1. Co(0001) (clean surface), ordered monolayer of the phosphonic acid C11H23O3P (R-PO(OH)2 → RPO3H* + ½ H2, R = undec-10-enyl), 1-molecule cell, 4.76 molecules/nm²: r2SCAN+rVV10 on rev-vdW-DF2 geometries (remark: this kind of calculation missed its lab check; such changes were mostly too negative) work function change upon coating -1.34 eV